We ran DFT-PBEsol on an ordered substitutional alloy with B occupying 1/8 of the Al sites in aluminum nitride (AlN) (No. 186) (WZ structure, P3m1 Al7BN8 cell, charge state q = 0, (10-10)[-12-10] shear loading, other σ_ij = 0) and found that its true shear stress (at 1.4% shear strain) is 1.81 GPa, its true shear stress (at 3.5% shear strain) is 4.47 GPa, its true shear stress (at 7% shear strain) is 8.63 GPa, its true shear stress (at 10.5% shear strain) is 12.2 GPa, its true shear stress (at 14% shear strain) is 15.0 GPa and its true shear stress (at 17.5% shear strain) is 16.8 GPa.